Calculated properties

When the Hg0.6875Cd0.3125Te/Zn0.375Cd0.625Te heterojunction, coherently strained to (001)-oriented CdTe is calculated with HSE06 + SOC, the CBM of Zn0.375Cd0.625Te relative to Hg0.6875Cd0.3125Te is 0.932 eV, the VBM of Hg0.6875Cd0.3125Te relative to Zn0.375Cd0.625Te is 0.265 eV, the calculated band gap Eg of Hg0.6875Cd0.3125Te is 0.105 eV and the calculated band gap Eg of Zn0.375Cd0.625Te is 1.30 eV.
When Au(001) deposited on TeO2(101) is calculated with r2SCAN+rVV10 (remark: this method failed a lab check: a work of adhesion's change between two substrates), the work of separation is 0.600 J m⁻², the work of adhesion Wad (at most 2γ_metal) is 0.602 J m⁻² and the Young–Dupré contact angle is 125 °.
When B4C in Cm is calculated with r2SCAN+rVV10, the cell volume per atom is 7 Å^3/atom.
We ran r2SCAN+rVV10 on CuPd(110) on Mo-ended MoC(0001) (tungsten carbide structure) and found that its work of separation is 4.23 J m⁻², its work of adhesion Wad (at most 2γ_metal) is 3.90 J m⁻², its Young–Dupré contact angle is 0 ° and its separation between the metal and substrate slabs is 2.24 Å.
When 1L-WSSe (S side down) supported on RuO2(110) is calculated with r2SCAN+rVV10 with HSE06 band edges (remark: this method failed a lab check: a barrier's change between two contacts, against spectra), the n-SBH is 1.38 eV and the p-SBH is 0.546 eV.
When Ca2CdZnZr2Ti2O12 in P42 is calculated with DFT (r2SCAN), the enthalpy of formation is -3.1 eV atom⁻¹.
When Fm-3m Ag(100) on Cmcm CrB(010) is calculated with r2SCAN+rVV10, the work of separation is 3.41 J m⁻², the shortest nearest-neighbor distance across the interface is 2.50 Å and the V_CPD is 0.0399 eV.
We ran DFT (LDA) on Nb2CS MAX phase and found that its bulk elastic modulus is 226 GPa.
When orthorhombic MgSiN2(100) contacted by hexagonal NbSi2(10-10) is calculated with r2SCAN+rVV10 with HSE06 band edges (remark: this method failed a lab check: a barrier's change between two metals on one substrate), the n-SBH is 2.30 eV and the p-SBH is 3.28 eV.
When the cubic SrF2(110)/rhombohedral MoS2(0001) heterointerface, coincidence cell 2 is calculated with r2SCAN+rVV10 with HSE06 band edges, the VBM of SrF2 relative to MoS2 is -3.07 eV and the CBM of SrF2 relative to MoS2 is 4.59 eV.
When MgTa4N3 in R-3m is calculated with DFT (r2SCAN), the elastic shear modulus is 143 GPa and the Young's modulus is 363 GPa.
We ran DFT (r2SCAN) on Zr6BeGe2 in P-62m and found that its cell volume per atom is 20 Å^3/atom.
When the tetragonal MgF2(100)/t-ZrO2(100) heterointerface, coincidence cell 2 is calculated with r2SCAN+rVV10 with HSE06 band edges, the VBM of MgF2 relative to ZrO2 is -2.99 eV and the CBM of MgF2 relative to ZrO2 is 0.947 eV.
When a film of trigonal Co2AlSi2(0001) on cubic CaO(100), coincidence cell 2 is calculated with r2SCAN+rVV10 (remark: this method failed a lab check: work of separation), the work of separation is 1.18 J m⁻².
When BiMgZnInO6 in R3 is calculated with DFT (r2SCAN), the density ρ is 7.15 g/cm3, the energy relative to competing phases is 15 meV/atom and the E_coh per atom is 4.20 eV atom⁻¹.
When a Ho contact on AlGaAs2(001) is calculated with r2SCAN with HSE06 band edges (remark: this method failed a lab check: a barrier's change between two contacts on one III–V crystal; this method failed a lab check: a barrier's change between two nitrides or other such compounds on Si or Ge; 4f levels left out), the n-SBH is 0.320 eV and the p-SBH is 1.42 eV.
When a film of cubic ZrRu(110) on orthorhombic AlGaN2(100) [wurtzite (11-20)], coincidence cell 4 is calculated with r2SCAN+rVV10 (remark: this method failed a lab check: work of separation), the work of separation is 2.85 J m⁻².
When the cubic BaF2(111)/rhombohedral BaSnF6(11-20) heterointerface is calculated with r2SCAN+rVV10 with HSE06 band edges, the VBM of BaF2 relative to BaSnF6 is 1.50 eV and the CBM of BaF2 relative to BaSnF6 is 2.58 eV.
We ran r2SCAN+rVV10 on Fm-3m NaCl(100) on Pm-3m LaAlO3(110), fit 3 and found that its work of separation is 0.589 J m⁻², its shortest nearest-neighbor distance across the interface is 2.21 Å and its interface dipole potential is -0.467 eV.
When a TiAl contact on InAs(110) is calculated with DFT (r2SCAN), the interface energy is 0.524 J m⁻².
We ran hybrid DFT (HSE06) on LiPaN2 in I41/amd and found that its calculated minimum direct band gap is 2.94 eV.
We ran r2SCAN+rVV10 on Fm-3m LiI(100) on Immm Li2PdO2(001) and found that its work of separation is 0.355 J m⁻², its shortest nearest-neighbor distance across the interface is 1.91 Å and its interface dipole potential is 0.533 eV.
When a film of hexagonal HfB2(0001) on hexagonal Hf(0001) is calculated with r2SCAN+rVV10, the work of separation is 8.38 J m⁻², the shortest nearest-neighbor distance across the interface is 2.50 Å and the V_CPD is 1.59 eV.
When Fm-3m BaF2(111) on R-3m Bi2GeTe4(0001) is calculated with r2SCAN+rVV10, the work of separation is 0.301 J m⁻², the shortest nearest-neighbor distance across the interface is 3.49 Å and the interface dipole potential is -0.0533 eV.